polar orthorhombic Hf₀.₅Zr₀.₅O₂(111) thin film (space group Pca2_1) with platinum (111) top and bottom electrodes shorted together, 6 cation planes thick, ordered alloy, fcc Pt strained to fit the film, abrupt single-domain model, polarization counted from cubic fluorite, with 1/2 O removed and 1/2 N added for each outermost cation at its top interface, polarized toward the top interface, at the interface that the polarization points toward by r2SCAN+rVV10 (remark: not checked against measurements; an electrode reconstructed) -> signed distance from the film's outermost cation plane to its outermost oxygen atom (outward positive) 0.73 Å
short-circuited W(110)/ZrO₂(001)/W(110) capacitor with a polar Pca2_1 film, 8 cation planes thick, bcc W strained to fit the film, abrupt single-domain model, polarization counted from cubic fluorite, with 1/2 F added for each outermost cation at its top interface, polarized away from the top interface, at the interface that the polarization points away from by r2SCAN+rVV10 (remark: not checked against measurements) -> signed distance from the film's outermost cation plane to its outermost oxygen atom (outward positive) 1.81 Å